crystal & case & functional & remark & result \\
\hline
Pt(MeCp)Me3 adsorbed on Ge(100)-(2×1), with one OH and one H on each dimer, and every OH on the same side of the row & coverage 0.78 per nm², intact & rev-vdW-DF2//r2SCAN+rVV10 & not checked against measurements & adsorption energy (negative if bound) -0.62 eV \\
adsorbed MoCl$_{5}$ on Mo(321) with preadsorbed NH at 10.8 per nm² & slab area 1.11 × 10⁻¹⁴ cm² per cell & optB88-vdW//rev-vdW-DF2 & the same calculation in rev-vdW-DF2 missed its lab check on clean surfaces; the layer rearranges into a higher form than its reference, and a lower one may exist & adsorption energy E$_{ads}$ (negative = bound) -3.61 eV \\